Calculated properties

According to PBE, CoCuSn₂ (P-6m2) has an a of 4.067 angstrom, a lattice parameter c of 10.15 angstrom, a mass per unit volume of 8.221 g/cm^3, a mean nearest-neighbour distance of 2.572 angstrom, a minimum first-shell distance around Co of 2.454 angstrom and a longest Co–neighbour distance in the first coordination sphere of 2.649 angstrom.

According to PBEsol, GeSi₂N₄ (Pm) ((100)-plane biaxial strain: +1%) has an a of 7.739 angstrom, a unit-cell parameter b of 3.007 angstrom, a lattice parameter c of 7.872 angstrom, a mass per unit volume of 3.872 g/cm^3, a mean nearest-neighbour distance of 1.760 angstrom and a minimum first-shell distance around Si of 1.727 angstrom.

According to PBE, spinel FeCr₂S₄ (Fd-3m) (at p = 10 GPa) has an a of 9.571 angstrom, a mass per unit volume of 4.365 g/cm^3, a mean nearest-neighbour distance of 2.222 angstrom, a minimum first-shell distance around S of 2.177 angstrom, a longest S–neighbour distance in the first coordination sphere of 2.334 angstrom and a volume strain εV of -9.711 %. Experiment gives FeCr2S4 (daubreelite, spinel, Fd-3m) at ambient pressure a density of 3.81 g/cm³. Experiment gives FeCr2S4 (spinel, Fd-3m) at ambient pressure a = 9.989 Å.

At the PBEsol level, GaB₃As₂Sb₂ (P3m1) (at p = 4 GPa) shows an a of 3.619 angstrom, a lattice parameter c of 12.15 angstrom, a mass per unit volume of 5.969 g/cm^3, a mean nearest-neighbour distance of 2.151 angstrom, a minimum first-shell distance around Ga of 2.336 angstrom and a longest Ga–neighbour distance in the first coordination sphere of 2.578 angstrom.

According to PBEsol, MnFe₇B₄ (Cmm2) ((001)-plane biaxial strain: +2.4%) has an a of 4.233 angstrom, a unit-cell parameter b of 7.253 angstrom, a lattice parameter c of 6.948 angstrom, a mass per unit volume of 7.615 g/cm^3, a mean nearest-neighbour distance of 2.139 angstrom and a minimum first-shell distance around Mn of 2.177 angstrom.

According to PBE, Er₄Co₇Ga₆ (Im-3m) has an a of 8.142 angstrom.

At the PBE level, FeNiSi₂ (P2₁) shows an a of 4.454 angstrom, a unit-cell parameter b of 4.475 angstrom, a lattice parameter c of 4.461 angstrom, a mass per unit volume of 6.377 g/cm^3, a mean nearest-neighbour distance of 2.312 angstrom and an interaxial angle β in the conventional cell of 90.59 degrees.

At the PBE+D3(BJ) level, Sb₂Te₃ (R-3m) ((0001)-plane biaxial strain: -1.5%) shows an a of 4.210 angstrom, a lattice parameter c of 30.30 angstrom, a mass per unit volume of 6.709 g/cm^3, a mean nearest-neighbour distance of 3.021 angstrom, a minimum first-shell distance around Sb of 2.991 angstrom and a longest Sb–neighbour distance in the first coordination sphere of 3.138 angstrom. In the lab, unstrained Sb2Te3 (R-3m) shows a density of 6.29 g/cm³ (solid at its melting point). In the lab, unstrained Sb2Te3 (hexagonal, R-3m) shows a = 4.25, c = 30.48 Å.

According to r2SCAN+D3(BJ), Nb₂Mo₂S₅Se₃ (P3m1) ((0001)-plane biaxial strain: +0.8%) has an a of 3.318 angstrom, a lattice parameter c of 24.95 angstrom, a mass per unit volume of 5.410 g/cm^3, a mean nearest-neighbour distance of 2.485 angstrom, a minimum first-shell distance around S of 2.438 angstrom and a longest S–neighbour distance in the first coordination sphere of 2.450 angstrom.

According to r²SCAN, HfWN₂ (P-6) ((0001)-plane biaxial strain: +0.75%) has an a of 5.270 angstrom, a lattice parameter c of 5.806 angstrom, a mass per unit volume of 13.92 g/cm^3, a mean nearest-neighbour distance of 2.100 angstrom, a minimum first-shell distance around W of 2.019 angstrom and a longest W–neighbour distance in the first coordination sphere of 2.154 angstrom.

According to PBEsol, BaLaBiCl8 (C2) (+2% uniaxial strain along [010]) has an a of 8.557 angstrom, a unit-cell parameter b of 12.85 angstrom, a lattice parameter c of 5.331 angstrom, a mass per unit volume of 4.478 g/cm^3, a mean nearest-neighbour distance of 2.865 angstrom and a minimum first-shell distance around La of 2.834 angstrom.

According to PBE, rock salt NiO (remark: doubtful) has an a of 4.161 angstrom, a mass per unit volume of 6.887 g/cm^3, a mean nearest-neighbour distance of 2.080 angstrom, a minimum first-shell distance around O of 2.080 angstrom and a longest O–neighbour distance in the first coordination sphere of 2.080 angstrom. Experiment gives it a = 4.168 Å (298 K) and a density of 6.809 g/cm³ (bunsenite, X-ray density).

At the PBE level, AlSc₂N₃ (Immm) (uniaxially strained by +0.5% along [001]) shows an a of 3.084 angstrom, a unit-cell parameter b of 4.458 angstrom, a lattice parameter c of 9.283 angstrom, a mass per unit volume of 4.135 g/cm^3, a mean nearest-neighbour distance of 2.146 angstrom and a minimum first-shell distance around Sc of 2.180 angstrom.

At the PBEsol level, Fe₂PtPd (Pmm2) (FM state) shows an a of 3.769 angstrom, a unit-cell parameter b of 3.774 angstrom, a lattice parameter c of 11.20 angstrom, a mass per unit volume of 12.92 g/cm^3 and a mean nearest-neighbour distance of 2.625 angstrom.

According to PBEsol, TiCrAlC (P3m1) (at p = 6 GPa) has an a of 2.888 angstrom, a lattice parameter c of 25.94 angstrom, a mass per unit volume of 4.922 g/cm^3, a mean nearest-neighbour distance of 2.155 angstrom, a minimum first-shell distance around Al of 2.621 angstrom and a longest Al–neighbour distance in the first coordination sphere of 2.888 angstrom.

At the PBEsol level, Ta2VN3 (P-3m1) (at 1.5 GPa) shows an a of 3.032 angstrom, a lattice parameter c of 7.409 angstrom, a mass per unit volume of 12.81 g/cm^3, a mean nearest-neighbour distance of 2.128 angstrom and a mean distance between the tantalum site and the 6 closest atoms of 2.171 angstrom.